DFT results

According to DFT-PBEsol, C1 Hf3 N3 Ta1 in Immm has a formation energy from the elements of -1.5 eV/atom. At the DFT (r2SCAN) level, Y2Rh3Ge (yttrium rhodium germanide) in R-3m shows an electronic density of states near the Fermi level (within about 0.4 eV) of 0.501 states/eV per atom. According to hybrid DFT (HSE06), Ge2 Si7 Sn1 in Cm has an atomic volume of 22 A^3/atom. At the PET-OMAD-S (machine-learned potential) level, Hf2NbC2 (hafnium niobium carbide) in R-3m shows a shear modulus (VRH average) of 118.3 GPa, a VRH Young's modulus of 291.4 GPa, a second-order elastic constant C11 of 351.7 GPa, a second-order elastic constant C12 of 89.29 GPa, a second-order elastic constant C13 of 99.05 GPa and a second-order elastic constant C33 of 352.9 GPa. According to PET-OMat-S (machine-learned potential), In2Ga2TiN5 (indium gallium titanium nitride) in R3m has a second-order elastic constant C44 of 50.21 GPa, a ν_VRH of 0.305, a polycrystalline longitudinal sound velocity of 6.160 km/s, a polycrystalline shear wave velocity of 3.263 km/s and a Debye temperature derived from elastic moduli of 454.9 K. At the DFT (LDA) level, Cs2SrMnI5Br in I4mm shows a magnetic moment per atom of 0.5 μB/atom. According to hybrid DFT (HSE06), Mg3SnS4 in P4/mmm (+5.4% shear strain between [100] and [001]) has a lowest zone-center optical phonon frequency (negative if imaginary) of 56.12 cm^-1. According to DFT-PBEsol, WAlS4 (tungsten aluminum sulfide) in C2/m has a bulk modulus B_0 of 65 GPa. According to PBEsol+DMFT, Zr2Ni2AlSb in I-42d has a maximum dynamically screened moment of a d shell in the paramagnetic state of 0.000 Bohr magnetons and a largest instantaneous d-electron local moment of 1.008 Bohr magnetons. At the MACE-MPA-0 (machine-learned potential) level, YNiZnSi2 in I-4m2 shows an atomic volume of 16 A^3/atom. According to r2SCAN+D3(BJ), CsRb7Te4 in Pm has a conduction-band effective mass of 0.28 m_e. At the PET-OMAD-S+D3(BJ) (machine-learned potential) level, LiRbNa2S2 (lithium rubidium sodium sulfide) in P4mm (remark: without LO-TO splitting) shows a maximum zone-center phonon frequency (no LO-TO splitting) of 354 cm^-1. According to v2-sregTM, intermetallic CaCu4In in F-43m has an electronic density of states near the Fermi level (within about 0.2 eV) of 0.470 states/eV per atom. Experiment gives unstrained Ga2O3 (C2/m) a band gap of 4.9 eV (bulk). At the hybrid DFT (HSE06) level, beta-gallium oxide (-1.5% (001) biaxial strain) shows a calculated energy band gap of 4.2 eV. At the DD-RSH-CAM level, Cd3ZnTe4 (cadmium zinc telluride) in I-42m shows a calculated energy band gap of 1.8 eV. At the DFT (r2SCAN) level, C2 Ge3 Sn1 in P3m1 (-1.6% (0001) biaxial strain) shows an ε_zz (z normal to the (0001) plane) of 0.627 %. At the r2SCAN+D3(BJ) level, B1 F4 H3 O1 in P-1 (remark: without LO-TO splitting) shows a maximum zone-center phonon frequency (no LO-TO splitting) of 3278 cm^-1. According to HISS, Cu3S2 (copper sulfide) in R32 (at the lattice parameters of Pd3S2) has an electronic density of states near the Fermi level (within about 0.2 eV) of 0.776 states/eV per atom. At the PET-MAD-S 1.6 (machine-learned potential) level, NaLiZrSe3 (sodium lithium zirconium selenide) in C2/m shows an atomic volume of 22 A^3/atom. At the r2SCAN+D3(BJ) level, TlGa3O4Cl4 in Fmm2 (remark: doubtful: the cell and its end members may not have kept one structure) shows a mixing enthalpy with respect to Pmmn TlOCl and Pmmn GaOCl of 35.10 meV/atom. At the DFT (r2SCAN) level, Ba3MgO (barium magnesium oxide) in Pm-3m (+1% (001) biaxial strain) shows an electronic density of states near the Fermi level (within about 0.2 eV) of 0.899 states/eV per atom, an energy difference ΔE with respect to the unstrained lattice of 0.461 meV/atom and an average of the two in-plane principal stresses (tension taken as positive) of 0.227 GPa. At the mTASK level, LiLa2NbO6 in P21/c (+0.5% biaxial strain in the (001) plane) shows a calculated energy band gap of 4.6 eV. According to LAK, Mg2SnSiAs4 in I-4 has a formation energy from the elements of -0.4 eV/atom. According to DFT (r2SCAN), AuCuHgSiS4 in I-4 (remark: without LO-TO splitting) has a maximum zone-center phonon frequency (no LO-TO splitting) of 484 cm^-1.